Simulation summary

| compound | symmetry | theory | result |
|---|---|---|---|
| Rb2V3O8 | P4bm | DFT-r2SCAN | mass density 3.39 g/cc; energy relative to the most stable decomposition products -21 meV/atom; cohesive energy Ec 5.53 eV per atom |
| YMoO₃ | Pnma, No. 62 | DFT-r2SCAN | mass density 6.37 g/cc; energy relative to the most stable decomposition products 148 meV/atom; cohesive energy Ec 6.46 eV per atom |
| Y₂Cu₂Sn | Cmmm, No. 65 | MS2 | mass density 6.67 g/cc; N(EF) 0.74 per eV per atom |
| La₂Ni₃Ga | P6₃/mmc, No. 194 | DFT-r2SCAN | mass density 7.16 g/cc; energy relative to the most stable decomposition products 57 meV/atom; cohesive energy Ec 4.50 eV per atom; N(EF) 0.80 per eV per atom |